According to r2SCAN meta-GGA, Rh2ZrGa in #225 has a Ga 4p orbital occupancy per atom of 2.3 and a centroid of the occupied Ga 4p PDOS (E_F = 0) of -3.91 eV.

According to r2SCAN meta-GGA, NbWMo3 in #12 has a Nb 4d orbital occupancy per atom of 4.2, a centroid of the occupied Nb 4d PDOS (E_F = 0) of -2.39 eV, a W 5d orbital occupancy per atom of 4.8, a centroid of the occupied W 5d PDOS (E_F = 0) of -2.79 eV, a Mo 4d orbital occupancy per atom of 5.2 and a centroid of the occupied Mo 4d PDOS (E_F = 0) of -2.72 eV.

According to r2SCAN+U, AgNi2O4 in R-3m has an Ag 4d orbital occupancy per atom of 9.5, a centroid of the occupied Ag 4d PDOS (E_F = 0) of -3.07 eV, a Ni 3d orbital occupancy per atom of 8.1, a centroid of the occupied Ni 3d PDOS (E_F = 0) of -3.75 eV, an O 2p orbital occupancy per atom of 5.0 and a centroid of the occupied O 2p PDOS (E_F = 0) of -4.05 eV.

According to r2SCAN meta-GGA, LaPd5P2 in #71 has a La 5d orbital occupancy per atom of 2.0, a centroid of the occupied La 5d PDOS (E_F = 0) of -2.96 eV, a La 4f orbital occupancy per atom of 0.2, a centroid of the occupied La 4f PDOS (E_F = 0) of -2.31 eV, a Pd 4d orbital occupancy per atom of 9.2 and a centroid of the occupied Pd 4d PDOS (E_F = 0) of -3.36 eV.

At the r2SCAN+rVV10 level, Ba2NiAs3 in #69 shows an As 4p orbital occupancy per atom of 4.1 and a centroid of the occupied As 4p PDOS (E_F = 0) of -2.65 eV.

At the r2SCAN meta-GGA level, Rb2Ni2PuS4 in #12 shows a Rb 4p orbital occupancy per atom of 6.0, a centroid of the occupied Rb 4p PDOS (E_F = 0) of -12.01 eV, a Ni 3d orbital occupancy per atom of 8.7, a centroid of the occupied Ni 3d PDOS (E_F = 0) of -2.25 eV, a Pu 6d orbital occupancy per atom of 2.3 and a Pu 5f orbital occupancy per atom of 5.3.

At the r2SCAN meta-GGA level, La7Pt2In2 in #44 shows an In 5s orbital occupancy per atom of 1.3, a centroid of the occupied In 5s PDOS (E_F = 0) of -5.20 eV, an In 5p orbital occupancy per atom of 2.1 and a centroid of the occupied In 5p PDOS (E_F = 0) of -1.14 eV.

At the r2SCAN+rVV10 level, C8H2Ag5N5O9 in #2 shows a N 2p orbital occupancy per atom of 2.3, a DOS-weighted average of E − E_VBM over occupied N 2p states of -6.88 eV, a H 1s orbital occupancy per atom of 0.6 and a DOS-weighted average of E − E_VBM over occupied H 1s states of -6.41 eV.

According to r2SCAN meta-GGA, LiYS2 in #166 has an Y 4d orbital occupancy per atom of 1.8, a S 3p orbital occupancy per atom of 4.9 and a DOS-weighted average of E − E_VBM over occupied S 3p states of -1.76 eV.

According to r2SCAN meta-GGA, BaYbSi4N7 in #186 has a Si 3p orbital occupancy per atom of 1.1, a DOS-weighted average of E − E_VBM over occupied Si 3p states of -4.94 eV, a N 2p orbital occupancy per atom of 4.5 and a DOS-weighted average of E − E_VBM over occupied N 2p states of -3.29 eV.

According to r2SCAN meta-GGA, ThVO4Br in #12 has an O 2p orbital occupancy per atom of 4.7, a DOS-weighted average of E − E_VBM over occupied O 2p states of -3.46 eV, a Br 4p orbital occupancy per atom of 5.3 and a DOS-weighted average of E − E_VBM over occupied Br 4p states of -1.34 eV.

At the r2SCAN+rVV10 level, BaPt2Sb2 in C2/m shows a Sb 5p orbital occupancy per atom of 3.6 and a centroid of the occupied Sb 5p PDOS (E_F = 0) of -3.55 eV.

At the r2SCAN meta-GGA level, Ba3CaPt2O9 in C2/c shows a Ba 5p orbital occupancy per atom of 5.9, a centroid of the occupied Ba 5p PDOS (E_F = 0) of -11.49 eV, a Pt 5d orbital occupancy per atom of 7.3, a centroid of the occupied Pt 5d PDOS (E_F = 0) of -4.63 eV, an O 2p orbital occupancy per atom of 5.1 and a centroid of the occupied O 2p PDOS (E_F = 0) of -2.78 eV.

At the r2SCAN+rVV10 level, Rb3HCl2 in #164 shows a Rb 4p orbital occupancy per atom of 6.0, a DOS-weighted average of E − E_VBM over occupied Rb 4p states of -10.19 eV, a H 1s orbital occupancy per atom of 1.6, a DOS-weighted average of E − E_VBM over occupied H 1s states of -0.14 eV, a Cl 3p orbital occupancy per atom of 5.8 and a DOS-weighted average of E − E_VBM over occupied Cl 3p states of -2.36 eV.

At the r2SCAN+rVV10 level, Ag3Cr(NH3)6(CN)6·2H2O in #2 shows an Ag 4d orbital occupancy per atom of 9.7, a DOS-weighted average of E − E_VBM over occupied Ag 4d states of -3.00 eV, a Cr 3d orbital occupancy per atom of 4.2, a DOS-weighted average of E − E_VBM over occupied Cr 3d states of -2.04 eV, a C 2p orbital occupancy per atom of 2.6 and a DOS-weighted average of E − E_VBM over occupied C 2p states of -3.61 eV.

At the r2SCAN meta-GGA level, Ni3Bi2Se2 in #166 shows a Ni 3d orbital occupancy per atom of 8.9, a centroid of the occupied Ni 3d PDOS (E_F = 0) of -2.06 eV, a Bi 6s orbital occupancy per atom of 1.9, a centroid of the occupied Bi 6s PDOS (E_F = 0) of -11.49 eV, a Bi 6p orbital occupancy per atom of 3.1 and a centroid of the occupied Bi 6p PDOS (E_F = 0) of -3.86 eV.

According to r2SCAN+rVV10, BCl3 in #176 has a B 2p orbital occupancy per atom of 2.1, a Cl 3p orbital occupancy per atom of 5.2 and a DOS-weighted average of E − E_VBM over occupied Cl 3p states of -1.88 eV.

At the r2SCAN meta-GGA level, ThIrSi3 in #107 shows a Si 3p orbital occupancy per atom of 2.6 and a centroid of the occupied Si 3p PDOS (E_F = 0) of -4.40 eV.

At the r2SCAN+U level, Rb2AgPuCl6 in #87 shows a Rb 4p orbital occupancy per atom of 6.0, a DOS-weighted average of E − E_VBM over occupied Rb 4p states of -10.33 eV, an Ag 4d orbital occupancy per atom of 9.9, a DOS-weighted average of E − E_VBM over occupied Ag 4d states of -2.03 eV, a Pu 6d orbital occupancy per atom of 1.9 and a Pu 5f orbital occupancy per atom of 5.3.

At the r2SCAN+rVV10 level, CsRb2TaPo4 in I-42m shows a Cs 5p orbital occupancy per atom of 6.0, a DOS-weighted average of E − E_VBM over occupied Cs 5p states of -8.65 eV, a Rb 4p orbital occupancy per atom of 6.0, a DOS-weighted average of E − E_VBM over occupied Rb 4p states of -11.27 eV, a Ta 5d orbital occupancy per atom of 3.7 and a DOS-weighted average of E − E_VBM over occupied Ta 5d states of -1.75 eV.

At the r2SCAN meta-GGA level, Y10Ge3As3 in #189 shows an As 4s orbital occupancy per atom of 1.5, a centroid of the occupied As 4s PDOS (E_F = 0) of -11.45 eV, an As 4p orbital occupancy per atom of 3.8 and a centroid of the occupied As 4p PDOS (E_F = 0) of -3.50 eV.

At the r2SCAN+U level, hexagonal FeInO3 in #194 shows a Fe 3d orbital occupancy per atom of 5.7, a DOS-weighted average of E − E_VBM over occupied Fe 3d states of -5.75 eV, an In 5s orbital occupancy per atom of 0.5, a DOS-weighted average of E − E_VBM over occupied In 5s states of -4.99 eV, an In 5p orbital occupancy per atom of 0.7 and a DOS-weighted average of E − E_VBM over occupied In 5p states of -3.36 eV.

At the r2SCAN+rVV10 level, Rb2HgUCl6 in #11 shows a Rb 4p orbital occupancy per atom of 6.0, a DOS-weighted average of E − E_VBM over occupied Rb 4p states of -10.79 eV, a Hg 5d orbital occupancy per atom of 10, a DOS-weighted average of E − E_VBM over occupied Hg 5d states of -5.01 eV, a U 6d orbital occupancy per atom of 2.2 and a U 5f orbital occupancy per atom of 2.8.

At the r2SCAN+rVV10 level, FrCuAm2S4 in #63 shows a Cu 3d orbital occupancy per atom of 9.6, a centroid of the occupied Cu 3d PDOS (E_F = 0) of -2.43 eV, an Am 6d orbital occupancy per atom of 1.9, an Am 5f orbital occupancy per atom of 6.5, a centroid of the occupied Am 5f PDOS (E_F = 0) of -0.70 eV and a S 3p orbital occupancy per atom of 4.7.